transition-state theory on r²SCAN+rVV10 predicts that the reaction AlEt3 → AlEt2* + Et* (AlEt3 = triethylaluminium) at a full inhibitor layer of aniline (bound by aniline → C6H6N* + ½ H2; 5.4 per nm²), less one molecule per cell, on clean Cu(111) surface (cell footprint 1.48 nm², gas pressure set to 10 Pa) (remark: not checked against measurements; from a constrained structure, not a true saddle; with estimated vibrations) has a log10 of the prefactor of the reaction from the adsorbed state in s⁻¹ (250 °C) of 11.7 and a log10 of the rate constant of the reaction from the adsorbed state in s⁻¹ (250 °C) of -16.9.

transition-state theory on HSE06-D3(BJ)//r²SCAN+rVV10 predicts that MoO2Cl2 adsorbed on a full inhibitor layer of (dimethylamino)trimethylsilane (bound by SiMe3(NMe2) + F* → C2H6N* + SiC3H9F; 2.5 per nm²) on a-HfO2 (F coverage: 6.7 nm⁻²) (cell footprint 1.19 nm², gas pressure set to 10 Pa) (remark: not checked against measurements; one patch of a glass that a learned potential made; the slab has a lower form; with estimated vibrations) has a log10 of the equilibrium fractional coverage by the intact molecule, ignoring reactions (400 °C) of -4.1.